formula  space group  system  method  remark  result  experiment
K4OBr2  I4/mmm  -  r²SCAN+rVV10  -  B0 20 GPa  -
mercurous chloride (HgCl)  P-1  -  r²SCAN+rVV10  -  total magnetic moment per atom 0.00 μB/atom  -
Li2FeO3  C2  element: Fe  r2SCAN meta-GGA  -  maximum isomer shift difference Δδ between ⁵⁷Fe sites 0.61 mm/s; QS of ⁵⁷Fe 0.33 mm/s  -
Ba4SbI5  Cmmm  -  r²SCAN+rVV10  -  cell volume per atom 50.5 Å³/atom  -
La2Fe5Ni12  C2/m  -  r2SCAN meta-GGA  -  total magnetic moment per atom 1.07 μB/atom  -
silver bismuth selenide (AgBiSe2)  Fd-3m  -  r2SCAN meta-GGA  -  crystal density 7.91 g/cm3; signed distance to the hull of all other phases (positive above) 0 meV atom⁻¹; cohesive energy (E_coh) 2.87 eV atom⁻¹  AgBiSe2 (room-temperature phase, hexagonal, P-3m1): density 7.94 g/cm³ (298 K, X-ray)
CsHg4P3  P4/mmm  -  r²SCAN+rVV10  -  shear modulus μ 9 GPa; Young's modulus E 25 GPa  -
LiMg2F5  Cc  -  r2SCAN meta-GGA  -  crystal density 2.96 g/cm3; signed distance to the hull of all other phases (positive above) 31 meV atom⁻¹; cohesive energy (E_coh) 4.81 eV atom⁻¹  -
MnPdAu  Cmmm  -  r2SCAN meta-GGA  -  total magnetic moment per atom 0.00 μB/atom  -
Cu2Cr5Se8  P-3m1  -  r²SCAN+rVV10  -  maximum on-site magnetic moment 3.45 μB; spontaneous magnetization 0.65 T; absolute spin polarisation at the Fermi level 100 %; magnetic energy difference ΔE = E_other − EFM (lowest-energy other order) 16 meV per magnetic atom  -
MnOF2  Cc  -  r2SCAN meta-GGA  -  heat of formation -2.33 eV atom⁻¹  -
AuIO4  C2/c  -  DFT (PBE)  -  cell volume per atom 15.2 Å³/atom  -
Cs3Zn4Sb5O18  C2  -  r²SCAN+rVV10  -  B0 57 GPa  -
Au2Sn4P3  R-3m  -  r2SCAN meta-GGA  -  central 80% width of the occupied Au d PDOS 2.13 eV  -
TlRuO3  R-3  -  HSE06 hybrid DFT  -  heat of formation -0.90 eV atom⁻¹  -
antiperovskite Dy3InN  -  -  DFT (PBE)  4f moments left out  total magnetic moment per atom 0.00 μB/atom  -